Simulation summary

With r²SCAN, we obtain for the (110) surface of Ni<sub>5</sub>Si<sub>2</sub> (Cccm, no. 66) (non-spin-polarized) a vacuum work function of 4.81 eV. With r²SCAN, we obtain for the (0001) surface of La<sub>3</sub>NiPt (R3, no. 146) (non-spin-polarized) an E<sub>surf</sub> of 0.83 J m⁻². Calculations on Fe<sub>3</sub>Sn (P6<sub>3</sub>/mmc, no. 194) with GGA-PBEsol yield a modulus of rigidity (G) of 64 GPa and a Young modulus of 166 GPa. Calculations on the (100) surface of Zr<sub>4</sub>O (Pm-3m, no. 221) with r²SCAN yield an E<sub>surf</sub> of 1.59 J m⁻². With r²SCAN+rVV10, we obtain for Eu<sub>2</sub>CdTl (Fm-3m, no. 225) a bulk modulus B<sub>0</sub> of 39 GPa. Calculations on LuBiO<sub>2</sub> (R-3m, no. 166) with r²SCAN yield a heat of formation of -2.57 eV atom⁻¹. With r²SCAN+rVV10, we obtain for Fe<sub>7</sub>Al (I4/mmm, no. 139) a heat of formation of -0.10 eV atom⁻¹. Calculations on Hf<sub>2</sub>MoHg (Fm-3m, no. 225) with r²SCAN yield a bulk modulus B<sub>0</sub> of 153 GPa. Calculations on the (211) surface of LaNi<sub>2</sub>In<sub>2</sub> (I4/mmm, no. 139) (non-spin-polarized) with r²SCAN+rVV10 yield an E<sub>surf</sub> of 1.18 J m⁻². With r²SCAN, we obtain for an interstitial S atom in Cu<sub>4</sub>Si (I4/m, no. 87) an excess volume of the cell with one added S atom over the pristine cell of 25.9 Å3 and a change in the cell's net magnetic moment due to a single sulfur interstitial of 0.00 μB. With r²SCAN+U, we obtain for Ca<sub>2</sub>CrO<sub>4</sub> (Pbca, no. 61) a cell volume per atom of 11.8 A^3/atom. Calculations on SrSnS<sub>3</sub> (Pnma, no. 62) with r²SCAN yield a modulus of rigidity (G) of 30 GPa and a Young modulus of 76 GPa.